DFT results

formula & system & theory & remark & result \\
\hline
V_O + F near the interface of a-HfO$_2$ on a-SiO$_2$ & 2.7 Å into the amorphous HfO2 from interface 1 & HSE06 & one site in one model; includes a wider rearrangement of the stack; a lower structure may be missing; not checked against measurements & binding energy of F relative to a free F atom (positive if bound), Fermi level at the VBM of amorphous HfO$_2$ 2.51 eV; binding energy of F relative to a free F atom (positive if bound), Fermi level at midgap of amorphous HfO$_2$ 5.29 eV \\
•In≡P2O dangling bond with an added F, near the HfO$_2$/InP(001) interface with In termination & 1.0 Å into the InP from interface 2, the lower cation-terminated (001) face of InP against HfO2 & r2SCAN & one site in one model; the site was built around H, so may be tight; a lower structure may be missing; the passivant doesn't stay bonded at the defect; the defect moves or rebonds away from this site; its depth differs with its charge; not checked against measurements & binding energy of F in the p-type limit (E$_F$ at the InP VBM, free-atom reference, positive if bound) 4.26 eV \\
F-decorated V_O near the interface of SiO$_2$ on relaxed (unstrained) Si$_{0.25}$Ge$_{0.75}$(001) & 0.0 Å into the amorphous SiO2 from interface 1 & r2SCAN & one site in one model; its depth differs with its charge; not checked against measurements & binding energy of F relative to a free F atom (positive if bound), charge state 0 before and after binding 3.99 eV; binding energy of F relative to a free F atom (positive if bound), charge state -1 before and after binding 6.79 eV; fluorine binding energy referenced to the isolated atom (Fermi energy at the center of the Si$_{0.25}$Ge$_{0.75}$ bandgap, positive if favorable) 3.99 eV; fluorine binding energy referenced to the isolated atom in the n-type limit (Fermi energy at the CBM of Si$_{0.25}$Ge$_{0.75}$, positive if favorable) 4.23 eV \\
O dangling bond (backed by one Si) with added F near the interface of SiO2 on Si(001) (model 2) & 3.8 Å into the amorphous SiO2 from interface 2 & HISS & one site in one model; the site was built around H, so may be tight; a lower structure may be missing; a nearby site is lower; a lower state of another sort isn't counted; not checked against measurements & binding energy of F relative to a free F atom (positive if bound), charge state 0 before and after binding 1.62 eV \\
V_O + F near the interface of a-HfO$_2$ on a-Al$_2$O$_3$ & 1.9 Å into the amorphous Al2O3 from interface 1 & r2SCAN & one site in one model; not checked against measurements & binding energy of F relative to a free F atom (positive if bound), charge state +1 before and after binding 7.41 eV; binding energy E$_b$ referenced to an isolated F atom, positive for a bound state, for the Fermi level at the conduction band minimum of amorphous HfO$_2$ 5.76 eV \\